Simulation summary

| formula | system | method | remark | saddle-point energy relative to the initial site, ZPE not included [eV] |
|---|---|---|---|---|
| inward diffusion of N at the Si-terminated C49-TiSi2(021) surface | axes a < c < b, the most weakly bound atom of an adsorbed layer of 9.8 N atoms/nm² (8 per cell), with the others left on the surface, from its most stable site on the surface to that up to 2.37 Å deep | r²SCAN+rVV10 on rescaled rev-vdW-DF2 geometries | not checked against measurements; the real surface would probably be partly covered by its own adatoms; the layer reconstructs the surface, and other reconstructions may be lower; metastable, as a structure with one of the layer's atoms under the surface lies lower; a lower route may have been missed; the highest saddle may be that of a move along the surface; not the effective barrier, as the route passes a lower minimum that would trap the atom | 0.39 |
| O out-diffusion at the Si-terminated hex-MoSi2(10-11) surface | O coverage 1.4 nm⁻², lowest-energy subsurface site (depth ≤ 2.15 Å) → lowest-energy adsorption site | rev-vdW-DF2 | not checked against measurements; a host atom moved far off its site; the saddle leads to a state with a displaced host atom; not the effective barrier, as the route passes a lower minimum that would trap the atom | 0.11 |
| O out-diffusion at Si-terminated NbSi2(10-12) | 5 O adatoms per cell (4.9 nm⁻²), the most weakly bound one resurfacing from its preferred site at most 2.15 Å deep to its preferred surface site while the rest remain adsorbed | RPBE on rescaled rev-vdW-DF2 geometries | not checked against measurements; a lower route may have been missed; the saddle leads to a state with another adatom moved; not the effective barrier, as the route passes a lower minimum that would trap the atom | 0.23 |